First-principles data

Task: estimate the rev-vdW-DF2//r2SCAN+rVV10 result for the removal of one surface atom as NH3(g) on (10$\bar{1}$0)-oriented β-phase Si$_{3}$N$_{4}$, starting from a bare surface, with 13.6 adsorbed H per square nanometer (cell area 1.32 nm²) (remark: not checked against measurements; a rebuilt layer, which a real surface needn't reach; an upper bound).
Answer: removal energy (at the easiest site found, with any ligands taken from the surface) 0.38 eV

Q: What does r2SCAN+rVV10 give for BCl3 adsorbed on AlN(10-10), with one F on each top Al and one H on each top N (coverage 1.08 per nm², intact) (remark: at best metastable, as a reacted form is lower in r2SCAN+rVV10)?
A: The shortest nonbonded distance from adsorbate B to surface F is 2.76 Å and the largest change in B-Cl bond length on adsorption is 0.011 Å.